Simulation summary

DFT-PBEsol predicts that SrB2PtO6 (space group R-3, rhombohedral) (+2% isotropic strain within the (11-20) plane) has an energy relative to the unstrained cell of 5.416 meV/atom and a mean in-plane stress, positive in tension of 3.753 GPa.